DFT results

rhombohedral MnBi2P2I2 (space group R-3m), -0.5% (0001) biaxial strain; LDA; calculated energy band gap 0.00 eV